First-principles data

G0W0 with the Bethe-Salpeter equation (from r2SCAN) predicts that SrSiF6 [R-3] has a lowest direct exciton energy (G0W0+BSE) of 11.24 eV and a computed exciton binding energy included in the optical gap of 1.75 eV.
G0W0 with the Bethe-Salpeter equation (from r2SCAN) gives K2NiF4-type Ca2GeO4 a lowest direct exciton energy (G0W0+BSE) of 5.99 eV and a computed exciton binding energy included in the optical gap of 0.40 eV.